First-principles data

VFe<sub>2</sub>Ga in No. 225 was studied in GGA-PBEsol, where its lowest optical phonon at the zone centre (negative if imaginary) equals 216.5 cm⁻¹.

Within HSE06 hybrid DFT, Ga<sub>3</sub>AlSb<sub>4</sub> in No. 38 is found to have a lowest optical phonon at the zone centre (negative if imaginary) of 46.58 cm⁻¹.

Within PET-MAD-S 1.6 (machine-learned potential), CdZn<sub>5</sub>S<sub>4</sub>Te<sub>2</sub> in No. 8 is found to have a lowest optical phonon at the zone centre (negative if imaginary) of 47.05 cm⁻¹.

Ta<sub>2</sub>W<sub>2</sub>Ag in No. 139 (fixed Ta<sub>2</sub>W<sub>2</sub>Ru cell) was studied in HSE06 hybrid DFT, where its lowest optical phonon at the zone centre (negative if imaginary) equals 110.7 cm⁻¹.